r²SCAN+rVV10 run on α-cristobalite SiO2(101) with 4.9 single silanols per nm², reaction O-Ni(dmamp)* + H2O → O-Ni(OH)* + Hdmamp (co-reactant's ligand exchange; following O-H* + Ni(dmamp)2 → O-Ni(dmamp)* + Hdmamp; the grafted Ni is bonded to one O and one OH of the surface; dmamp = 1-dimethylamino-2-methyl-2-propoxo), 1.63 nm² cell (remark: the reference surface isn't in its lowest form; the reference surface relaxed to a lower form) finished: Bader net atomic charge on the reacting Ni atom, transition state = 1.03 e, Bader net atomic charge on the reacting N atom, transition state = -1.00 e, Bader net atomic charge on the reacting H atom, transition state = 0.63 e